Within r²SCAN, K replacing Co (KCo) in CoSi₂ [Fm3̄m, no. 225] (element-rich limits at μ_i = μ_i(pure element) or where a vacancy formation energy reaches zero, other compounds neglected) (remark: not checked against measurements) is found to have a dissolution energy of K from bulk K (Co-rich) of 6.51 eV and a dissolution energy of K from bulk K (Si-rich) of 5.28 eV. Bi replacing Cu (BiCu) in Al₂Cu [I4/mcm, no. 140] (element-rich limits at μ_i = μ_i(pure element) or where a vacancy formation energy reaches zero, other compounds neglected) was studied in optB86b-vdW on r2SCAN geometries (remark: not checked against measurements), where its dissolution energy of Bi from bulk Bi (Cu-rich) equals 3.05 eV and its dissolution energy of Bi from bulk Bi (Al-rich) equals 2.57 eV.